Computed values

ligand-exchange pathway from GeCl4 + SiF4 to GeCl3F + SiClF3 in the gas phase; CCSD(T)//ωB97X-D3(BJ) (remark: not checked against measurements); ΔH of reaction at 298 K: 63.8 kJ mol⁻¹
gas-phase ligand exchange Ir(Me-amd)(CO)2 + Si2H6 → IrH(CO)2 + CH3NC(CH3)N(CH3)SiH2SiH3, Me-amd: N,N'-dimethylacetamidinate; PW6B95-D3(BJ)//ωB97X-D3(BJ) (remark: not checked against measurements); ΔH of reaction at 298 K: 114.9 kJ mol⁻¹
gas-phase formation of Ta(CH3O)4I and CH3OH from Ta(CH3O)5 and HI by protonolysis; PBE0-D3(BJ)//ωB97X-D3(BJ) (remark: the same calculation in ωB97M-V missed its lab check on transition metals' reaction enthalpies); ΔH of reaction at 298 K: -31.5 kJ mol⁻¹
gas-phase insertion reaction of SiF2 with GeH4 giving GeH3SiHF2; CCSD(T)//ωB97X-D3(BJ); ΔH of reaction at 298 K: -135.1 kJ mol⁻¹